DFT results

At the r2SCAN with HSE06 band edges level, Pb3Nb on an a-Al2O3 substrate (remark: a learned potential made the glass; doubtful) shows a Schottky barrier height for holes of 4.415 eV. According to r2SCAN+rVV10 with HSE06 band edges, cubic YN(100) grown on β-KBiS2(11-20) has a band offset VBM(film) − VBM(substrate) of 1.19 eV. According to r2SCAN with HSE06 band edges, crystalline TiZrN2 on amorphous HfSiO4 with 2 O/nm² between them (remark: a learned potential made the glass; doubtful) has a Schottky barrier height for holes of 4.171 eV. According to r2SCAN+rVV10, Fm-3m PbSe(100) on Pmc21 ScAlN2(010) [wurtzite (10-10)] has an ideal work of separation of 1.24 J m-2, a d_min (film–substrate) of 2.37 Å and a dipole potential step across the interface of 1.34 eV.